DFT results

We ran r2SCAN on Ba6PtCu in R-3 and found that its net spin moment (with spin-orbit coupling) is 0.61 μB per formula unit.